DFT results

CsRbMgHg2Te4 (space group Ima2) by r2SCAN+rVV10 -> total magnetic moment per atom 0.00 Bohr magnetons per atom
Y2Ir3Ge5 (space group P4mm) by r²SCAN -> total magnetic moment per atom 0.00 Bohr magnetons per atom
MgAl3Si6 (space group Pmma) by r²SCAN -> total magnetic moment per atom 0.00 Bohr magnetons per atom
BeAl2SiN4 (space group I-4) by r2SCAN+rVV10 -> total magnetic moment per atom 0.00 Bohr magnetons per atom
indium antimonide (InSb) (space group Pbam) by r2SCAN+rVV10 -> total magnetic moment per atom 0.00 Bohr magnetons per atom
Co5Ni7 (space group Cmmm) by r²SCAN -> total magnetic moment per atom 1.19 Bohr magnetons per atom
MgZn2Sb3 (space group P21/c) by r²SCAN -> total magnetic moment per atom 0.00 Bohr magnetons per atom
Cu4Sn11Te13 (space group P-3m1) by r²SCAN -> total magnetic moment per atom 0.00 Bohr magnetons per atom
KMgHF2 (space group Pmma) by r2SCAN+rVV10 -> total magnetic moment per atom 0.00 Bohr magnetons per atom
MgGaTeIBr (space group R3m) by r2SCAN+rVV10 -> total magnetic moment per atom 0.00 Bohr magnetons per atom
LiWOsGa (space group F-43m) by r²SCAN -> total magnetic moment per atom 0.00 Bohr magnetons per atom
Mg2HfAlB8 (space group P6/mmm) by r²SCAN -> total magnetic moment per atom 0.00 Bohr magnetons per atom